Computed values

When Ta-decorated Σ5 (210)[001] symmetric tilt GB in face-centred cubic Cu (taking the place of copper atoms, 1.17 solute atoms per square nanometre) is calculated with LAK + Landauer transport (remark: the same calculation in r2SCAN missed its lab check on pure metals' clean boundaries; may not be converged), the ΔγGB (specific resistance change from the clean GB) is 0.253 fΩ m², the specific resistance (resistance × area) is 0.398 fΩ m², the mean electron reflection probability is 31.5 % and the area-normalized Landauer conductance is 0.7906 ×10¹⁵ S/m².
When C_i at the Σ3 (111)[1-10] STGB in CsCl-type NiAl (with 3.52 solute atoms per square nanometre) is calculated with LAK + Landauer transport (remark: the same calculation in r2SCAN missed its lab check on pure metals' clean boundaries; may not be converged), the ΔγGB (specific resistance change from the clean GB) is 0.105 fΩ m², the specific resistance (resistance × area) is 0.823 fΩ m², the mean electron reflection probability is 47.0 % and the area-normalized Landauer conductance is 0.5712 ×10¹⁵ S/m².
When Ta at the Σ3 (111)[1-10] symmetric tilt grain boundary in bcc Mo (substituting for Mo, 1.45 solute atoms per nm²) is calculated with PBEsol + Landauer transport (remark: the same calculation in r2SCAN missed its lab check on pure metals' clean boundaries; the solute hardly binds there; the solute's site lies off the boundary plane; may not be converged), the ΔγGB (specific resistance change from the clean GB) is 0.008 fΩ m², the specific resistance (resistance × area) is 0.781 fΩ m², the mean electron reflection probability is 49.4 % and the area-normalized Landauer conductance is 0.6334 ×10¹⁵ S/m².
When Sn impurity at the hcp Ru (10-11)[1-210] symmetric tilt GB (taking the place of ruthenium atoms, 7.6 solute atoms per square nanometre) is calculated with r²SCAN + Landauer transport (remark: this method missed its lab check on pure metals' clean boundaries; may not be converged), the ΔγGB (specific resistance change from the clean GB) is 0.983 fΩ m², the specific resistance (resistance × area) is 1.27 fΩ m², the mean electron reflection probability is 67.3 % and the area-normalized Landauer conductance is 0.5310 ×10¹⁵ S/m².
We ran LAK + Landauer transport on Co substituting for Ti at the (011) twin boundary in C54 TiSi2 (3.53 solute atoms per nm², with a the shortest axis and c the longest) (remark: the same calculation in r2SCAN missed its lab check on pure metals' clean boundaries; the solute hardly binds there; the solute's site lies off the boundary plane; may not be converged) and found that its ΔγGB (specific resistance change from the clean GB) is 1.7 fΩ m², its specific resistance (resistance × area) is 2.51 fΩ m², its mean electron reflection probability is 60.7 % and its area-normalized Landauer conductance is 0.2418 ×10¹⁵ S/m².
When Cl at the Σ7 (321)[-111] symmetric tilt grain boundary in fcc Rh (substituting for Rh, 1.23 solute atoms per nm²) is calculated with LAK + Landauer transport (remark: the same calculation in r2SCAN missed its lab check on pure metals' clean boundaries; may not be converged), the ΔγGB (specific resistance change from the clean GB) is 0.022 fΩ m², the specific resistance (resistance × area) is 0.516 fΩ m², the mean electron reflection probability is 54.6 % and the area-normalized Landauer conductance is 1.057 ×10¹⁵ S/m².
When an interstitial B solute at the symmetric Σ5 (310) grain boundary with tilt axis [001] in CsCl-structure RuAl (with 3.55 solute atoms per square nanometre) is calculated with r²SCAN + Landauer transport (remark: this method missed its lab check on pure metals' clean boundaries; the solute changed the boundary's structure; may not be converged), the ΔγGB (specific resistance change from the clean GB) is -0.33 fΩ m², the specific resistance (resistance × area) is 2.06 fΩ m², the mean electron reflection probability is 72.9 % and the area-normalized Landauer conductance is 0.3538 ×10¹⁵ S/m².
When S on the Ni site at the (111) twin boundary in MnP-type NiSi (with 0.88 solute atoms per square nanometre) is calculated with PBEsol + Landauer transport (remark: the same calculation in r2SCAN missed its lab check on pure metals' clean boundaries; may not be converged), the ΔγGB (specific resistance change from the clean GB) is -0.030 fΩ m², the specific resistance (resistance × area) is 1.44 fΩ m², the mean electron reflection probability is 47.3 % and the area-normalized Landauer conductance is 0.3274 ×10¹⁵ S/m².
We ran LDA + Landauer transport on MoSi2 (C11b structure) with Mo replaced by Mn at the (112)[1-10] STGB (with 4.89 solute atoms per square nanometre) (remark: the same calculation in r2SCAN missed its lab check on pure metals' clean boundaries; the functionals differ widely on the added resistance; what a magnetic solute adds depends strongly on the functional; the functionals differ on the solute's moment; may not be converged; sensitive to the cell, as the crystal has few channels; its magnetic state is unsure) and found that its ΔγGB (specific resistance change from the clean GB) is 13.2 fΩ m², its specific resistance (resistance × area) is 26.9 fΩ m², its mean electron reflection probability is 79.6 % and its area-normalized Landauer conductance is 0.02960 ×10¹⁵ S/m².
We ran PBEsol + Landauer transport on the (101) symmetric tilt grain boundary about the [010] axis in θ-CuAl2, with Mo replacing Al (with 4.34 solute atoms per square nanometre) (remark: the same calculation in r2SCAN missed its lab check on pure metals' clean boundaries; a lower structure of the clean boundary exists; the solute changed the boundary's structure; may not be converged) and found that its ΔγGB (specific resistance change from the clean GB) is 1.12 fΩ m², its specific resistance (resistance × area) is 1.76 fΩ m², its mean electron reflection probability is 64.1 % and its area-normalized Landauer conductance is 0.3639 ×10¹⁵ S/m².
When N at the asymmetric 35.4° grain boundary (1 -4 1)/(-11 -4 5) (Σ27) in L12 Al3Sc (lowest-energy configuration found, 1.88 solute atoms/nm²) is calculated with r²SCAN + Landauer transport (remark: this method missed its lab check on pure metals' clean boundaries; the solute changed the boundary's structure; a lower structure may exist), the ΔγGB (specific resistance change from the clean GB) is 0.118 fΩ m², the specific resistance (resistance × area) is 1.88 fΩ m², the mean electron reflection probability for incidence from the (1 -4 1) grain is 52.4 %, the mean electron reflection probability for incidence from the (-11 -4 5) grain is 51.3 % and the area-normalized Landauer conductance is 0.2750 ×10¹⁵ S/m².
We ran PBEsol with spin–orbit coupling + Landauer transport on Zn-decorated Σ5 (210)[001] symmetric tilt GB in face-centred cubic Ir (taking the place of iridium atoms, 6.05 solute atoms per square nanometre) (remark: the same calculation in r2SCAN missed its lab check on pure metals' clean boundaries; may not be converged) and found that its ΔγGB (specific resistance change from the clean GB) is 0.461 fΩ m², its specific resistance (resistance × area) is 0.958 fΩ m², its mean electron reflection probability is 65.2 % and its area-normalized Landauer conductance is 0.6809 ×10¹⁵ S/m².